We ran BLYP on Na2LiAg3C6 (R32) and found that its E<sub>f</sub> is 0.04 eV/atom.
When InGa5BN7 (R3m) is calculated with PBEsol, the E<sub>f</sub> is -0.38 eV/atom.